DFT results

Task: estimate the rVV10 result for Ta2NbN3 (space group P-6) (remark: doubtful).
Answer: density of states within about 0.2 eV of the Fermi level 0.110 states/eV per atom